Crystal; Symmetry; System; Theory; Remark; Result
Ga5AlN6; P31m; -; LDA; doubtful: it includes the strain energy of another functional's geometry; E_f -0.9 eV atom⁻¹
Nb2MoWFe8; P3m1; -; PET-OMat-S (machine-learned potential); -; E_f -0.1 eV atom⁻¹
W2Se; P4/nmm; -; PBE+D3(BJ); -; D(E) averaged from about 0.2 eV below to about 0.2 eV above E_F 0.561 states/eV per atom
lithium orthotellurate; R-3; (0001) biaxial strain, ε = +1.2%; HSE06@PBE; -; computed E_gap 4.8 eV